{"compound": "boron nitride", "space_group": "F-43m, no. 216", "system": "vacancy on the B sublattice next to C replacing B, charge 0, spin 1, about Cs symmetry, nucleus: B with 4 N at 1.51 to 1.60 Å, 4.01 Å from the atom with the most spin, mean of 2 alike", "method": "HSE06", "¹¹B nuclear quadrupole coupling eQV_zz/h [MHz]": -0.68, "η": 0.60, "Voronoi spin population of the atom [electrons]": -0.003, "l = 0 projected spin population in the atom's PAW sphere [electrons]": -0.003, "net p-electron spin within the atom's projector augmented-wave sphere [electrons]": -0.009}